Task: estimate the PBEsol ΔSCF on HSE06 geometries result for a Si atom (bonded to 3 N at 1.72 to 1.79 Å and 1 Si at 2.29 Å; bonded to the added Si; 6.2 Å into the amorphous Si3N4 from the interface) at interstitial Si (charge -2; 5.8 Å into the amorphous Si3N4 from the interface) in a stack of SiO2/Si3N4 (remark: atoms' shifts narrowly missed their lab check; one small model of the interface; includes a wider rearrangement of the stack; a bond of the stack has broken; the frozen core made Si's shifts 12% too large in test molecules).
Answer: Si 2p BE shift (reference: mean peak position inside the amorphous Si3N4, defect absent) -1.55 eV, Si 2p initial-state shift with respect to the average binding energy in the interior of the amorphous Si3N4 without the defect -1.33 eV and core-hole relaxation contribution to the Si 2p chemical shift vs. the defect-free a-Si3N4 interior average -0.22 eV

Task: estimate the r2SCAN ΔSCF on HSE06 geometries result for a Si atom (bonded to 3 O at 1.63 to 1.65 Å and 1 Si at 2.41 Å; 1.5 Å from the defect's centre; 1.3 Å into the amorphous SiO2 from the interface) at an O vacancy (charge 0; 2.7 Å into the amorphous SiO2 from the interface) in a stack of SiO2/Si0.5Ge0.5(001) stack with the Si0.5Ge0.5 coherently strained to silicon (remark: atoms' shifts narrowly missed their lab check; one small model of the interface; the alloy is an ordered stand-in; the frozen core made Si's shifts 12% too large in test molecules; includes this model's interface dipole).
Answer: Si 2p BE shift (reference: mean line position inside defect-free Si0.5Ge0.5) 3.16 eV

Task: estimate the HSE06 ΔSCF result for a Si atom (bonded to 1 H at 1.80 Å and 3 C at 1.81 Å; bonded to the added H; 3.8 Å into the 4H-SiC from the interface at the Si face (0001) of 4H-SiC) at interstitial H (charge +1; 2.0 Å into the 4H-SiC from the interface at the Si face (0001) of 4H-SiC) in a stack of nitrided SiO2/4H-SiC (polar faces) (remark: atoms' shifts narrowly missed their lab check; one small model of the interface; the frozen core made Si's shifts 12% too large in test molecules).
Answer: Si 2p core-level shift relative to the same atom in the defect-free structure 1.23 eV

Q: What does HSE06 ΔSCF on r2SCAN geometries give for Si on Hf's site next to W on Hf's site in HfZrO4 (Pc) (polar orthorhombic phase, Hf and Zr in alternate (001) planes, charge +2, atom: Si with 4 O at 1.65 to 1.69 Å, part of the defect) (remark: such values missed their lab check; the frozen core may make Si's shifts 10 to 20% too large)?
A: The ΔEB(Si 2p) relative to Si_Hf (q = 0) is 0.03 eV.

Task: estimate the PBEsol ΔSCF on HSE06 geometries result for a Si atom (bonded to 2 Si at 2.36 to 2.48 Å and 1 Ge at 2.39 Å; 2.1 Å from the defect's centre; 6.3 Å into the Si0.5Ge0.5 from the interface) at a Si vacancy (charge 0; 7.7 Å into the Si0.5Ge0.5 from the interface) in a stack of fully strained Si0.5Ge0.5 on Si(001) (remark: atoms' shifts narrowly missed their lab check; one small model of the interface; the frozen core made Si's shifts 12% too large in test molecules).
Answer: Si 2p BE shift (reference: mean line position inside defect-free Si0.5Ge0.5) -0.02 eV, Si 2p initial-state shift with respect to the average binding energy in the interior of the Si0.5Ge0.5 without the defect 0.37 eV and total Si 2p BE shift minus its initial-state part (ref. mean line inside defect-free Si0.5Ge0.5) -0.39 eV

Task: estimate the PBEsol ΔSCF on r2SCAN geometries result for a vacancy of O next to a vacancy of O in HfSiO4 (I41/amd) (charge +2, atom: Si with 2 O at 1.61 Å, 1.6 Å from the defect) (remark: such values missed their lab check; the frozen core may make Si's shifts 10 to 20% too large).
Answer: Si 2p binding energy shift with respect to the pristine bulk 0.48 eV

Task: estimate the HSE06 ΔSCF result for a Si atom (bonded to 1 H at 1.48 Å, 1 O at 1.77 Å and 2 Si at 2.29 to 2.30 Å; bonded to the added H; 1.0 Å into the Si from the interface) at interstitial H (charge +1; 0.1 Å into the amorphous SiO2 from the interface) in a stack of SiO2 on Si(110) (remark: atoms' shifts narrowly missed their lab check; one small model of the interface; the frozen core made Si's shifts 12% too large in test molecules).
Answer: Si 2p core-level shift relative to the same atom in the defect-free structure 0.97 eV